We ran r²SCAN on HSE06 geometries on a defect pair of a substitutional nitrogen impurity at the carbon site and a missing silicon atom (N_C–V_Si) in 4H-SiC (space group P6₃mc) (4H polytype, charge -1, spin 1, on the hexagonal site of C and the quasi-cubic site of Si, about Cs symmetry, nucleus: Si with 4 C at 1.82 to 1.90 Å, 1.82 Å from the atom with the most spin, mean of 2 alike, the lower in isotropic coupling's size of 2 such) (remark: the isotropic part lacks core polarization) and found that its ²⁹Si isotropic hf coupling (Axx + Ayy + Azz)/3 is 13.4 MHz and its ²⁹Si anisotropic hyperfine parameter b (with A∥ = a + 2b) is 0.10 MHz. When a defect pair of zinc at a substitutional site and an interstitial fluorine atom (Zn_Si–Fᵢ) in Si (charge +1, spin 1, about Cs symmetry, nucleus: Si with 4 Si at 2.34 to 2.36 Å, 3.68 Å from the atom with the most spin) is calculated with r²SCAN on HSE06 geometries (remark: the ground state is unsure; not fully relaxed; sensitive to the k-mesh; the isotropic part lacks core polarization), the ²⁹Si isotropic hf coupling (Axx + Ayy + Azz)/3 is -8.97 MHz and the ²⁹Si anisotropic hyperfine parameter b (with A∥ = a + 2b) is -2.73 MHz. We ran r²SCAN on HSE06 geometries on an interstitial tantalum atom (Taᵢ) in β-Si₃N₄ (charge +1, spin 1, about S6 symmetry, nucleus: Si with 4 N at 1.71 to 1.77 Å, 2.82 Å from the atom with the most spin, mean of 6 alike) (remark: the isotropic part lacks core polarization) and found that its ²⁹Si isotropic hf coupling (Axx + Ayy + Azz)/3 is 0.87 MHz and its ²⁹Si anisotropic hyperfine parameter b (with A∥ = a + 2b) is -0.46 MHz.